Calculated properties

formula, space group, case, method, remark, result
S at the Σ11 (113)[1-10] symmetric tilt grain boundary in bcc Mo, -, "interstitial, 3.04 solute atoms per nm²", PBEsol + Landauer transport, the same calculation in r2SCAN missed its lab check on pure metals' clean boundaries; the solute changed the boundary's structure; may not be converged, "change in specific resistance relative to the clean grain boundary 0.281 fΩ m²; AR 1.10 fΩ m²; ⟨R⟩, average electron reflection probability 58.0 %; Landauer conductance divided by cross-sectional area 0.5283 ×10¹⁵ S/m²"
(-111) face of bare monoclinic ZrO2, -, "ordered monolayer of the alcohol C10H5F17O (R-OH → RO* + H*, R = 1H,1H,2H,2H-perfluorodecyl, H* on a surface anion), 2.25 molecules per nm², 1 per cell", optB88-vdW on rev-vdW-DF2 geometries, this kind of calculation missed its lab check; such changes were mostly too negative, "vacuum level shift ΔE_vac on coating, excluding band bending -1.02 eV"
wurtzite gallium(III) nitride, P63mc, "Ag_Ga, charge 0, spin 1, about Cs symmetry, nucleus: N with 3 Ga at 1.89 to 1.92 Å and 1 Ag at 2.13 Å, 3.49 Å from the atom with the most spin, mean of 2 alike", r2SCAN on HSE06 geometries, -, ¹⁴N NQCC -0.86 MHz; Voronoi spin population of the atom 0.184 electrons
CoCp2 adsorbed on bare wurtzite ZnO(10-10), -, "coverage 0.75 per nm², intact", r2SCAN+rVV10, "the gap nearly closes, so it's sensitive to the cell and method", "Bader charge on the adsorbate (net, positive for electron loss) 0.15 e; vacuum level shift upon adsorption -0.99 eV; absolute Hirshfeld spin moment of the adsorbate 0.94 Bohr magnetons"
clean Co(0001) single-crystal surface, -, "ordered monolayer of the phosphonic acid C7H9O3P (R-PO(OH)2 → RPO3H* + ½ H2, R = benzyl), 4.76 molecules per nm², 2 per cell", rev-vdW-DF2, this kind of calculation missed its lab check, "d_SAM (top uncoated-surface atom to top adsorbate atom, excl. H) 8.2 Å"
gaseous Hf(NMe2)2(OH), -, name: bis(dimethylamido)(hydroxo)hafnium, G0W0@ωB97X-D3(BJ)//ωB97X-D3(BJ), not checked against measurements, "IE of occupied level 1, numbered from the top with degenerate levels merged 5.8 eV; IE of occupied level 2, numbered from the top with degenerate levels merged 8.2 eV; IE of occupied level 3, numbered from the top with degenerate levels merged 8.5 eV; IE of occupied level 4, numbered from the top with degenerate levels merged 10.7 eV; IE of occupied level 5, numbered from the top with degenerate levels merged 11.4 eV; IE of occupied level 6, numbered from the top with degenerate levels merged 11.6 eV"
N-on-O substitutional defect near the amorphous Al2O3/amorphous InGaZnO4 heterointerface, -, "5.2 Å into the amorphous Al2O3 from interface 2, at a site bonded to 3 Al", HSE06 hybrid DFT, one site in one model; includes a wider rearrangement of the stack; not converged with the cell's size; this method missed its lab check, U_eff (q = +1) 0.04 eV; U_eff (q = 0) 0.37 eV
amorphous Ga-Zn oxide (Ga:Zn = 1:5), -, "Zn atom (with a share of the trapped electrons; neighbours O at 2.02, 2.02 and 2.07 Å; nearest metal Ga at 2.44 Å; 1.59 Å from the defect) at an O vacancy (charge 0; the missing O was bonded to 1 Ga and 3 Zn; nearest metals Ga at 1.5 Å, Zn at 1.6 Å, Zn at 2.7 Å, Zn at 2.8 Å and Zn at 3.1 Å)", r2SCAN meta-GGA, such values missed their lab check; a learned potential made the glass, C_Q (e²qQ/h) of ⁶⁷Zn -17.2 MHz; EFG tensor asymmetry 0.37
(01-12) facet of InF3, -, "ligand transfer F* + GaCl3 → Cl* + GaFCl2, which hands Cl to a top In atom (originally bonded to 6 F), 1.17 nm² cell", r2SCAN+rVV10, not checked against measurements, "binding energy of the reactant on the surface before reaction (negative if bound) -1.81 eV; reaction energy at infinite separation of both reactants and products 0.03 eV; reaction energy before product desorption, relative to the separated reactants -1.19 eV; E_des of the gaseous product 1.22 eV"
beta-silicon nitride, P63/m, "vanadium atom occupying a Si lattice site, charge -1, spin 1, about Cs symmetry, nucleus: Si with 4 N at 1.67 to 1.75 Å, 3.07 Å from the atom with the most spin, mean of 2 alike", HSE06 hybrid DFT, the isotropic part lacks core polarization, ²⁹Si A-tensor principal component of least magnitude -8.06 MHz; ²⁹Si hyperfine parameter A2 (principal values ordered by magnitude) -8.24 MHz; largest-magnitude principal component of A(²⁹Si) -9.83 MHz
ordered Hf0.5Zr0.5O2, Pc, "W_Hf, polar orthorhombic phase, Hf and Zr in alternate (001) planes, charge -1, spin 3/2, about C1 symmetry, nucleus: Hf with 7 O at 2.04 to 2.24 Å, 3.42 Å from the atom with the most spin", HSE06 hybrid DFT, hardly checked against measurements for such a metal; the isotropic part lacks core polarization, ¹⁷⁷Hf isotropic hyperfine parameter a_iso 4.26 MHz; dipolar ¹⁷⁷Hf hyperfine coupling constant T (A∥ = a_iso + 2T) 0.19 MHz
cubic yttria, Ia-3, "Ge_Y–N_O complex, charge +3, spin 1/2, on the Y site with 6 O at a mean 2.28 Å, about C1 symmetry, nucleus: O with 1 N at 1.35 Å and 3 Y at 2.42 to 2.69 Å, 1.35 Å from the atom with the most spin", HSE06 hybrid DFT, -, local p-channel spin population (PAW-sphere projection) 0.185 electrons
zinc orthostannate, P4122, N_i, DD-RSH-CAM, a lower state may be missing; a charge may not be stable; the host's gap may be too wide; this method missed its lab check, trap level Et − Ev (-/0) 4.67 eV; trap depth Ec − Et (-/0) 0.11 eV
AlCl3 adsorbed on Al-terminated RuAl(100) precovered with 1.9 dmbd per nm², -, "1.61 nm² cell, dmbd: 2,3-dimethylbutadiene", rev-vdW-DF2, -, Bader charge on the adsorbate (net) -0.46 e; ΔΦ_ads 0.35 eV; wavenumber of the stiffest harmonic adsorbate mode 445 1/cm
ordered ZnSe0.25S0.75, P-43m, "Pd_i, an ordered alloy", r2SCAN with HSE06 band edges, a lower state may be missing; a charge may not be stable, highest stable charge q 2 e
the reaction 1/3 [CuCl]3(g) + 1/2 chd(g) → Cu(s) + 1/2 C6H6(g) + HCl(g), -, "chd: 1,3-cyclohexadiene", RPBE//rev-vdW-DF2, "this method missed its lab check, putting depositions too far uphill", reaction energy without zero-point or thermal corrections -0.14 eV; reaction Gibbs energy at 200 °C with all gaseous species at partial pressures of 1 bar -0.57 eV; reaction Gibbs energy at 300 °C with all gaseous species at partial pressures of 1 bar -0.64 eV; reaction Gibbs energy at 400 °C with all gaseous species at partial pressures of 1 bar -0.71 eV